A (10-10) slab of Pt3Sn (P63/mmc) (9.8 Å film) was studied in GGA-PBEsol, where its vacuum work function equals 4.71 eV.

Within r²SCAN, the (11-20) surface of SnGe3 (R-3) (5.2 Å film) is found to have a density of electronic states g(E) within roughly 0.2 eV on either side of the Fermi level of 0.342 states/eV per atom.